With PET-MAD-S 1.6+D3(BJ) (machine-learned potential), we obtain for epsilon-indium monoselenide a shear modulus (VRH average) of 15.46 GPa, a Young's modulus E in the Hill approximation of 39.40 GPa, a relative energy E<sub>rel</sub> (reference: P63/mmc structure) of 2.74 meV per atom and a Voigt-Reuss-Hill Poisson ratio ν<sub>VRH</sub> of 0.275. With PET-OMAD-S (machine-learned potential), we obtain for Ag2Ga2STe3 (space group P1) (P1 order with 58% unlike pairs) an E<sub>form</sub> of -0.23 eV atom⁻¹. Calculations on O<sub>2</sub>SbTi<sub>3</sub> (space group No. 164) (at 12 GPa) with DFT-r2SCAN yield an a-axis lattice constant of 3.018 Å, a unit cell dimension c of 9.191 Å, a calculated density of 6.813 g/cc, a mean nearest-neighbour distance of 2.221 Å, a shortest bond length from O to its first coordination sphere of 2.082 Å and a maximum first-shell O–neighbour separation r<sub>max</sub> of 2.116 Å. Calculations on Na<sub>2</sub>O<sub>6</sub>RuSc (space group No. 123) (P4/mmm order with 33% unlike pairs) with rev-vdW-DF2 yield a net magnetic moment μ of 0.03 μB/atom.